First-principles data

Ca4GeP4 in P42/nmc, excess electron self-trapped as a small polaron / r²SCAN (remark: no self-trapped carrier was found) / trapping energy: 0.00 eV
SrZn2 in Imma, (110) surface, ending in half a plane of Sr over Zn / r²SCAN / work function: 2.9 eV
Y3AlO6 in Cmc21, (010) surface, ending in 2 O over O / r²SCAN / outer atoms move out from slab middle (O): -0.39 Å
cupric thiocyanate in P-1, (001) face, terminated by S over C, from the bulk band edges / r²SCAN+rVV10 / ionization energy: 6.3 eV